Computed values

Mg4Ir10CoNiB4 (space group P4/m), -3.6% biaxial strain in the (001) plane, other dimensions held by DFT (r2SCAN) → density of states within about 0.4 eV of the Fermi level 0.408 states/eV per atom, spin polarisation near the Fermi level -15.49 %, largest spin moment on one atom 2.155 μB
tantalum tungsten rhenium sulfide TaW2ReS8 (space group P2/m) by r2SCAN+rVV10 → density of states within about 0.4 eV of the Fermi level 0.486 states/eV per atom
molybdenum platinum silicide MoPt2Si3 (space group Pmc21) by DFT (LDA) → density of states within about 0.4 eV of the Fermi level 0.212 states/eV per atom
SrFeCO2 (space group P4/mmm), spins ferromagnetic by MS2 → density of states within about 0.4 eV of the Fermi level 0.554 states/eV per atom, spin polarisation near the Fermi level -19.33 %, largest spin moment on one atom 1.320 μB
Ta4CoNi3Si4 (space group Pm) by DFT-PBE (remark: doubtful: the average over energy may be far from the value at the Fermi level itself, and can even change the other way) → density of states within about 0.4 eV of the Fermi level 0.585 states/eV per atom
MnFePtCo9 intermetallic (space group P3m1) by optB88-vdW → density of states within about 0.4 eV of the Fermi level 1.338 states/eV per atom, spin polarisation near the Fermi level -40.61 %, largest spin moment on one atom 2.942 μB
vanadium titanium silicide VTi3Si8 (space group Pmm2) by DFT (r2SCAN) → density of states within about 0.4 eV of the Fermi level 0.327 states/eV per atom
SnGeSb4Te8 (space group P2/m) by rSCAN → density of states within about 0.4 eV of the Fermi level 0.389 states/eV per atom
AuIn intermetallic (space group P3m1) by DFT-PBE → density of states within about 0.4 eV of the Fermi level 0.343 states/eV per atom
IrMn intermetallic (space group P4/mmm), -2.4% biaxial strain in the (001) plane by SCAN → density of states within about 0.4 eV of the Fermi level 0.954 states/eV per atom, largest spin moment on one atom 2.858 μB, energy relative to the unstrained cell 18.27 meV/atom, mean in-plane stress, positive in tension -10.15 GPa
Ti10CuSn6 intermetallic (space group P-31m), +3% shear strain between [1-100] and [11-20] by DFT (LDA) → density of states within about 0.4 eV of the Fermi level 0.972 states/eV per atom
Nb4Co7Cu intermetallic (space group P2/m) by DFT-PBEsol → density of states within about 0.4 eV of the Fermi level 1.452 states/eV per atom
YTaAg2Cu8 intermetallic (space group R3m), -2% biaxial strain in the (0001) plane by DFT (r2SCAN) → density of states within about 0.4 eV of the Fermi level 0.398 states/eV per atom, energy relative to the unstrained cell 10.29 meV/atom, mean in-plane stress, positive in tension -5.776 GPa
vanadium hafnium tantalum carbide VHfTaC3 (space group P3m1) by DFT (r2SCAN) → density of states within about 0.4 eV of the Fermi level 0.315 states/eV per atom
Ruddlesden-Popper Sr3Mo2O7 by AM05+U → density of states within about 0.4 eV of the Fermi level 0.366 states/eV per atom
ordered Co2Ge0.75Si0.25 (space group Pmm2) by DFT-PBEsol → density of states within about 0.4 eV of the Fermi level 1.246 states/eV per atom
ruthenium cobalt nickel silicide RuCo2NiSi8 (space group Cm), +4.5% shear strain between [001] and [010] by DFT-PBEsol → density of states within about 0.4 eV of the Fermi level 0.351 states/eV per atom, shear stress 2.839 GPa
tantalum niobium tungsten carbide Ta4NbW3C4 (space group Pm) by DFT-PBEsol → density of states within about 0.4 eV of the Fermi level 0.354 states/eV per atom
lithium iron zinc arsenide LiFe2ZnAs2 (space group Pmma), +2% biaxial strain in the (001) plane, other dimensions held by DFT (LDA) → density of states within about 0.4 eV of the Fermi level 0.570 states/eV per atom
Chevrel-phase BaMo6S8, -1.5% biaxial strain in the (0001) plane, other dimensions held by DFT-PBEsol → density of states within about 0.4 eV of the Fermi level 0.518 states/eV per atom, energy relative to the unstrained cell 3.985 meV/atom, mean in-plane stress, positive in tension -2.518 GPa
iron(II) sulfide (FeS) (space group P-62c) by r2SCAN+rVV10 → density of states within about 0.4 eV of the Fermi level 0.647 states/eV per atom, spin polarisation near the Fermi level -16.18 %, largest spin moment on one atom 2.007 μB [measured: FeS (NiAs type, P63/mmc): ordered moment = 4 μB (for Fe)]
PdNi6Cu2Sn3 intermetallic (space group P-3m1), at 4.5 GPa by DFT-PBE → density of states within about 0.4 eV of the Fermi level 0.576 states/eV per atom
WHfSTe3 (space group P-3m1), on the lattice of WMoSTe3 by rev-vdW-DF2 → density of states within about 0.4 eV of the Fermi level 0.486 states/eV per atom
LiTi8O13 (space group R-3), at 8 GPa by GFN1-xTB (tight binding) → density of states within about 0.4 eV of the Fermi level 0.915 states/eV per atom
niobium aluminum carbide Nb3AlC2 (space group P63/mmc) by DFT (r2SCAN) → density of states within about 0.4 eV of the Fermi level 0.264 states/eV per atom
La3FeAl2O9 (space group P4/mmm), at 4 GPa by DFT (LDA) → density of states within about 0.4 eV of the Fermi level 0.182 states/eV per atom, spin polarisation near the Fermi level -56.84 %
lithium silver carbide LiAgC12 (space group P6/mmm), on the lattice of LiZnC12 by DFT (r2SCAN) (remark: doubtful: it relaxed to a cell whose proportions differ from the given one's by over 8%) → density of states within about 0.4 eV of the Fermi level 0.173 states/eV per atom
zinc copper rhodium oxide ZnCuRh4O8 (space group F-43m) by DFT-PBE (remark: doubtful) → density of states within about 0.4 eV of the Fermi level 0.392 states/eV per atom
chromium osmium oxide CrOsO6 (space group P4/mbm) by LAK → density of states within about 0.4 eV of the Fermi level 0.428 states/eV per atom
ZrN (space group P63/mmc), started as wurtzite by DFT-PBEsol → density of states within about 0.4 eV of the Fermi level 0.418 states/eV per atom, energy relative to the NiAs type structure -170.8 meV/atom
tungsten zirconium selenide W3ZrSe8 (space group Pmm2), +0.5% uniaxial strain along [001] by PBE+D3(BJ) → density of states within about 0.4 eV of the Fermi level 0.315 states/eV per atom, energy relative to the unstrained cell 0.218 meV/atom, uniaxial stress, positive in tension 0.799 GPa
Li2SrTa2S7 (space group I4/mmm) by DFT-PBE → density of states within about 0.4 eV of the Fermi level 0.146 states/eV per atom